Computed values

Calculations on a (11-20) slab of SrCa<sub>3</sub>Cu<sub>4</sub> [P3m1, trigonal] (4.2-Å-thick slab) with PBEsol yield a calculated band gap of 0.00 eV.
Calculations on iron at the platinum position (site 2 of 4) in Zr<sub>2</sub>NbPt<sub>9</sub> [P4/mmm, tetragonal] (site fraction 1/18) with r²SCAN yield a substitution energy of 1.56 eV.
Calculations on the (100) surface of MnFeS3 [P21/m] (11.1 Å film) with r²SCAN (remark: doubtful: the cell isn't fully relaxed) yield a surface energy of 0.58 J/m2.
With rev-vdW-DF2, we obtain for a two-dimensional structure of Nb<sub>2</sub>MoSe<sub>6</sub> [C2/m, monoclinic] (1L) a work function of 5.34 eV.
Calculations on a (100) slab of Nb<sub>2</sub>PdSi<sub>2</sub> [P4/mbm, tetragonal] (9.6-Å-thick slab) with vdW-DF2 (remark: doubtful: it includes the strain energy of another functional's geometry) yield a surface energy of 1.80 J/m2.
Calculations on YCoSb<sub>2</sub> [P4/nmm, tetragonal] with MACE-MPA-0 (machine-learned potential) (remark: without LO-TO splitting) yield a highest zone-center phonon of 209 cm-1.
Calculations on a (100) slab of ZrMnGe [I4/mmm, tetragonal] (11.3-Å-thick slab) with r2SCAN+rVV10 yield a work function of 4.18 eV.
Calculations on Nb<sub>2</sub>Ru [I4/mmm, tetragonal] with HSE06 yield a density of states within about 0.4 eV of the Fermi level of 0.625 states/eV per atom.
Calculations on chlorine at the oxygen position (site 3 of 5) in lead scandium tantalate [Pmm2, orthorhombic] (Cl doping level: 16.7%) with PBEsol (remark: doubtful: the moment doesn't fit the electron count, so bands are partly filled on this k-mesh) yield a calculated widest gap near the Fermi level of 1.964 eV and a calculated gap between filled and empty levels of 0.000 eV.
Calculations on the (100) surface of NbCo5 [Cmmm] (7.1 Å film) with r²SCAN yield a surface energy of 2.50 J/m2.
With r2SCAN+D3(BJ)-ATM, we obtain for a two-dimensional structure of SbAsO<sub>3</sub> an ionization potential of 6.25 eV.
With PET-OMAD-S (machine-learned potential), we obtain for RhZn [Pm-3m, cubic] a volume of 13.1 Å³/atom.
Calculations on neutral interstitial tin in SnGeSe<sub>3</sub> [P2<sub>1</sub>/c, monoclinic] (periodic cell with 40 atoms) with DSH yield a calculated widest gap near the Fermi level of 1.026 eV and a calculated gap between filled and empty levels of 1.026 eV.
With PBEsol, we obtain for Ba<sub>4</sub>SrGaAl<sub>5</sub> [P-6m2, hexagonal] a density of states within about 0.4 eV of the Fermi level of 0.666 states/eV per atom.
With PET-OMAD-S (machine-learned potential), we obtain for V<sub>4</sub>ZnGeC<sub>2</sub> [P-6m2, hexagonal] a lowest optical phonon at the zone centre (negative if imaginary) of 98.84 cm⁻¹.
Calculations on Sr2N2Cl [C2/c] with vdW-DF3-opt2 yield a density of states within about 0.2 eV of the Fermi level of 0.446 states/eV per atom.